At the r2SCAN+SOC level, Sn incorporated on the Al sublattice in AlZnCuNi [P4mm, #99] (1 of 8 replaced) shows a DOS within ~0.4 eV of EF of 0.338 states/eV per atom.

At the DFT (r2SCAN) level, Ga5Co6Hf [Cmmm, #65] shows a DOS within ~0.4 eV of EF of 0.474 states/eV per atom, a degree of spin polarisation around EF of 12.56 % and a largest local magnetic moment (spin contribution) of 0.682 μB.

At the HSE12s level, ReMoS2Te2 [Cm, #8] shows a DOS within ~0.4 eV of EF of 0.164 states/eV per atom.

According to DFT (PBEsol), Ge incorporated on the Co sublattice in CoTi [Pm-3m, #221] (1 of 16 replaced) (remark: doubtful) has a DOS within ~0.4 eV of EF of 1.116 states/eV per atom, a degree of spin polarisation around EF of 6.75 %, a total magnetization of the cell of 9.599 μB and a largest local magnetic moment (spin contribution) of 0.818 μB.